DFT results

## Ti5O9 (space group Cm)
r²SCAN results
⟨γ⟩_Wulff: 0.79 J/m2
largest {hkl} Wulff area fraction: 35 %
flatness of the Wulff polyhedron: 1.73
elongation of the equilibrium morphology: 1.2
equilibrium crystal shape (ECS) sphericity Ψ: 0.83
formation energy at a particle size of 5 nm: -3.149 eV atom⁻¹

## Al (space group P4132, No. 213)
PBEsol results
⟨γ⟩_Wulff: 0.98 J/m2
flatness of the Wulff polyhedron: 1
elongation of the equilibrium morphology: 1
equilibrium crystal shape (ECS) sphericity Ψ: 0.98
formation energy at a particle size of 5 nm: 0.189 eV atom⁻¹
lab value: Al (fcc, Fm-3m): mean surface energy = 1.1 J/m²

## Ni4O5H4F2 (space group P4/mbm, No. 127)
r²SCAN+U results
⟨γ⟩_Wulff: 0.39 J/m2
largest {hkl} Wulff area fraction: 64 %
flatness of the Wulff polyhedron: 1
elongation of the equilibrium morphology: 2.31
formation energy at a particle size of 5 nm: -1.345 eV atom⁻¹

## Ca2CoSi (space group P4/nmm)
r²SCAN results
⟨γ⟩_Wulff: 0.72 J/m2
largest {hkl} Wulff area fraction: 46 %
flatness of the Wulff polyhedron: 1.87
elongation of the equilibrium morphology: 1
equilibrium crystal shape (ECS) sphericity Ψ: 0.85
formation energy at a particle size of 5 nm: -0.194 eV atom⁻¹

## ZrHf3C3N (space group Pm-3m, No. 221), face: (3 1 1)
r²SCAN results
⟨γ⟩_Wulff: 1.73 J/m2
largest {hkl} Wulff area fraction: 100 %
flatness of the Wulff polyhedron: 1
elongation of the equilibrium morphology: 1
equilibrium crystal shape (ECS) sphericity Ψ: 0.81
formation energy at a particle size of 5 nm: -1.121 eV atom⁻¹

## Sc3CsO5 (space group Pnma, No. 62)
r²SCAN results
⟨γ⟩_Wulff: 0.83 J/m2
largest {hkl} Wulff area fraction: 50 %
flatness of the Wulff polyhedron: 1.16
elongation of the equilibrium morphology: 1.23
equilibrium crystal shape (ECS) sphericity Ψ: 0.90
formation energy at a particle size of 5 nm: -3.347 eV atom⁻¹

## SnW13V3As (space group I4mm, No. 107)
r²SCAN results
⟨γ⟩_Wulff: 0.78 J/m2
largest {hkl} Wulff area fraction: 82 %
flatness of the Wulff polyhedron: 8.85
elongation of the equilibrium morphology: 1
equilibrium crystal shape (ECS) sphericity Ψ: 0.47

## TaY2GeC2 (space group P63/mmc, No. 194)
r²SCAN results
⟨γ⟩_Wulff: 1.44 J/m2
largest {hkl} Wulff area fraction: 49 %
flatness of the Wulff polyhedron: 1
elongation of the equilibrium morphology: 1.66
formation energy at a particle size of 5 nm: -0.465 eV atom⁻¹

## Ba3TiO5 (space group P4/mmm)
r²SCAN results
⟨γ⟩_Wulff: 0.61 J/m2
largest {hkl} Wulff area fraction: 42 %
flatness of the Wulff polyhedron: 1.44
elongation of the equilibrium morphology: 1
equilibrium crystal shape (ECS) sphericity Ψ: 0.84
formation energy at a particle size of 5 nm: -3.064 eV atom⁻¹

## BaIr4Al4 (space group P4/nmm)
r²SCAN+rVV10 results
⟨γ⟩_Wulff: 0.72 J/m2
largest {hkl} Wulff area fraction: 75 %
flatness of the Wulff polyhedron: 5.85
elongation of the equilibrium morphology: 1
equilibrium crystal shape (ECS) sphericity Ψ: 0.57
formation energy at a particle size of 5 nm: -0.708 eV atom⁻¹

## HfBaP2 (space group R-3m, No. 166)
r²SCAN results
⟨γ⟩_Wulff: 0.52 J/m2
largest {hkl} Wulff area fraction: 99 %
flatness of the Wulff polyhedron: 1
elongation of the equilibrium morphology: 1.12
equilibrium crystal shape (ECS) sphericity Ψ: 0.81
formation energy at a particle size of 5 nm: -1.204 eV atom⁻¹

## Hf12Cs3N16 (space group R32, No. 155)
r²SCAN+rVV10 results
remark: with most of the surface rearranged
⟨γ⟩_Wulff: 0.70 J/m2
largest {hkl} Wulff area fraction: 71 %
flatness of the Wulff polyhedron: 5.2
elongation of the equilibrium morphology: 1
equilibrium crystal shape (ECS) sphericity Ψ: 0.59
formation energy at a particle size of 5 nm: -1.610 eV atom⁻¹

## La2Ta2O7Cl2 (space group C2/m), face: (0 1 0)
r²SCAN results
⟨γ⟩_Wulff: 0.76 J/m2
largest {hkl} Wulff area fraction: 26 %
flatness of the Wulff polyhedron: 1.07
elongation of the equilibrium morphology: 1.24
equilibrium crystal shape (ECS) sphericity Ψ: 0.90
formation energy at a particle size of 5 nm: -3.219 eV atom⁻¹

## Au (space group R-3c, No. 167)
r²SCAN+rVV10 results
⟨γ⟩_Wulff: 1.27 J/m2
largest {hkl} Wulff area fraction: 20 %
flatness of the Wulff polyhedron: 1.16
elongation of the equilibrium morphology: 1
equilibrium crystal shape (ECS) sphericity Ψ: 0.96
formation energy at a particle size of 5 nm: 0.230 eV atom⁻¹
lab value: Au (Fm-3m): mean surface energy = 1.39 J/m² (at the melting point)

## monoclinic TaTe2 (space group C2/m, No. 12)
rev-vdW-DF2 results
⟨γ⟩_Wulff: 0.40 J/m2
largest {hkl} Wulff area fraction: 49 %
flatness of the Wulff polyhedron: 2.52
elongation of the equilibrium morphology: 1.01
equilibrium crystal shape (ECS) sphericity Ψ: 0.78
formation energy at a particle size of 5 nm: -0.249 eV atom⁻¹

## Zr2Sc5CsTe12 (space group C2/m, No. 12)
r²SCAN+rVV10 results
⟨γ⟩_Wulff: 0.33 J/m2
largest {hkl} Wulff area fraction: 51 %
flatness of the Wulff polyhedron: 2.23
elongation of the equilibrium morphology: 1.07
equilibrium crystal shape (ECS) sphericity Ψ: 0.80
formation energy at a particle size of 5 nm: -1.220 eV atom⁻¹